DFT results

crystal	symmetry	system	functional	remark	result
the reaction (CH3)3CN* → CH3C(CH2)(CH3)N* + H* on Mo(110) precovered with 7.1 Cl per nm²	-	1.12 nm² cell	r2SCAN+rVV10//rev-vdW-DF2	the same calculation in rev-vdW-DF2 missed its lab check on clean surfaces' barriers; the layer rearranges into a higher form than its reference, and a lower one may exist	activation barrier from the adsorbed reactant 1.04 eV; reverse activation barrier from the separately adsorbed products 0.51 eV; energy of the transition state less that on the clean surface, both relative to the gas 1.34 eV
the aqueous cleavage of the Si-O bond of SiF3-OSiH3 (a cluster model of SiO2) by F⁻ with NH4⁺	-	3 further explicit waters, etchant at 1 mol/L, its parts already together, associative path	ωB97M-V/C-PCM//B3LYP-D4	this method missed its lab check	Gibbs energy of the fourth transition state relative to the separated reactants (Si-O breaks, 25 °C) -0.8 kJ/mol; Gibbs energy of the product complex relative to the separated reactants (25 °C) -18.7 kJ/mol
the reaction TiCl4(g) + 8 SiH3Cl(g) → TiSi2(s) + 6 SiCl2(g) + 12 H2(g)	-	-	rev-vdW-DF2	this method missed its lab check, putting depositions too far uphill	electronic reaction energy 7.57 eV; reaction free energy with each gas at 1 bar (200 °C) 1.69 eV; reaction free energy with each gas at 1 bar (300 °C) 0.61 eV; reaction free energy with each gas at 1 bar (400 °C) -0.49 eV
bcc Mo(110)/Ta-terminated NaCl-type TaN(111) (15 atomic layers)/bcc Mo(110) stack	-	lowest layer named first, shared in-plane supercell holding 6:5:6 surface cells, peak strain 0.9%, angle between close-packed rows across the lower interface 19°, across the upper 19°	r²SCAN	this method missed its lab check; an idealized interface; a layer is distorted or partly rebuilt	work of adhesion (between the TaN and the upper Mo) 5.23 J/m²
reaction Si2H6* → 2 SiH3* on Mo/Si-terminated tetragonal MoSi2(110)	-	-	harmonic transition-state theory on rev-vdW-DF2	this method missed its lab check on barriers; it probably has a faster way to split	log10 of the backward rate constant in s⁻¹ (300 °C, per site at unit coverages) 9.2; log10 of the reaction probability per collision from the gas (300 °C) 0.0
pristine Ir(111)	-	N atom (in C6H18N3Si; bonded to 2 C and Si, and to Ir of the surface; one of 2 alike) of reacted SiH(NMe2)3 (split into C6H18N3Si (on Ir) and H (on Ir)), surface concentration Γ = 0.98 nm⁻²	r2SCAN ΔSCF on r2SCAN+rVV10 geometries	not checked against measurements; other products may be lower	core-level N 1s binding-energy shift (relative to N bonded to 2 C and Si in gaseous SiH(NMe2)3, after adding the adsorbate-free surface's work function) 0.91 eV; initial-state part of the N 1s shift (relative to N bonded to 2 C and Si in gaseous SiH(NMe2)3, after adding the adsorbate-free surface's work function) 3.66 eV; final-state (screening) part of the N 1s shift (relative to N bonded to 2 C and Si in gaseous SiH(NMe2)3, after adding the adsorbate-free surface's work function) -2.75 eV
the gas-phase reaction Ga(tBu)3 + H2O → Ga(tBu)2(OH) + isobutane	-	-	r2SCAN-D4//PBE0-D3(BJ)	not checked against measurements; the barrier from the reactants' complex may be much higher	activation enthalpy at 298 K (one step, from separated reactants) 20.0 kJ/mol
monoclinic HfO$_2$	P2$_1$/c	Si$_{\mathrm{Hf}}$ center, q = -2	r²SCAN	-	on-site force constant of Si (softest direction) 13.6 eV/Å²; on-site force constant of Si (intermediate direction) 17.5 eV/Å²; on-site force constant of Si (stiffest direction) 20.2 eV/Å²